Task: estimate the rVV10 result for InGaTe2S [Cm].
Answer: largest normal-mode wavenumber at the simulation cell's Brillouin-zone center 289.8 cm^-1 and InGaS3–InGaTe3 mixing energy (Cmc21 endmembers as reference) 54.29 meV atom⁻¹

Q: What does mTASK give for CsAgCaH4 [I4mm]?
A: The electron band mass is 1.81 m_0.

Q: What does BLYP give for Mg2CoSn [P6_3/mmc]?
A: The DOS near E_F (about ±0.2 eV) is 0.558 states/eV per atom.

Task: estimate the r2SCAN-L result for BaPtZn3 [I4mm].
Answer: formation energy per atom -0.48 eV per atom

Q: What does r2SCAN give for ZnHgSe2 [P3m1]?
A: The frequency of the lowest Γ-point optical mode (negative values denote imaginary frequencies) is 16.36 cm^-1.

Task: estimate the HISS result for BaSrGa [F-43m].
Answer: compression modulus 19 GPa

Q: What does SevenNet-0 (machine-learned potential) give for Sc2SnC [R-3m]?
A: The frequency of the lowest Γ-point optical mode (negative values denote imaginary frequencies) is 76.48 cm^-1.

Task: estimate the HSE06 result for Pb5Si3 [Cm] (using the Sn5Si3 cell parameters).
Answer: DOS near E_F (about ±0.2 eV) 0.065 states/eV per atom

Task: estimate the PET-OMAD-S (machine-learned potential) result for Mg2STe [P3m1].
Answer: frequency of the lowest Γ-point optical mode (negative values denote imaginary frequencies) 56.49 cm^-1

Task: estimate the MGGAC result for Fr2MnI2Cl4 [I4/mmm].
Answer: largest on-site spin moment 3.406 μ_B

Task: estimate the PBEsol result for AgZn3InO5 [P1].
Answer: mean atomic volume 13.3 A^3/atom

Q: What does LDA give for Ba2HfTiRh2P4 [C222]?
A: The formation energy per atom is -1.16 eV per atom.

Q: What does HSE06 give for Ca3MgO [Pm-3m] (using the Ba3MgO cell parameters)?
A: The DOS near E_F (about ±0.2 eV) is 0.418 states/eV per atom.

Q: What does SCAN+rVV10 give for Ca2PdGe [Amm2] (remark: doubtful: it includes the strain energy of another functional's geometry)?
A: The formation energy per atom is -0.74 eV per atom.

Q: What does r2SCAN give for HfZr2Ni [P4/mmm] (using the HfZr2Pd cell parameters)?
A: The frequency of the lowest Γ-point optical mode (negative values denote imaginary frequencies) is 92.13 cm^-1.

Q: What does HSE06 give for RhZn2Al6 [P-62m]?
A: The frequency of the lowest Γ-point optical mode (negative values denote imaginary frequencies) is 82.77 cm^-1.